DFT results

r²SCAN molecular dynamics gives the recoil ejection of AlCl2 from the surface of rearranged form of amorphous Al2O3 with OH, then modified (OH replaced by Cl: 5.4 per nm²) (kick along the outward normal to the group AlCl2 as a whole, which has 2 Al-O bonds to the surface and whose Al lies 1.77 Å below the highest atom, 1.11 nm² cell at 0 K) (remark: not checked against measurements; a learned potential made the glass) a residual outward E_trans of escaped AlCl2 (est., E_recoil = 23.68 eV) of 8.84 eV, a residual outward E_trans of escaped AlCl2 (est., E_recoil = 25.02 eV) of 11.45 eV and a residual outward E_trans of escaped AlCl2 (est., E_recoil = 27.92 eV) of 15.72 eV.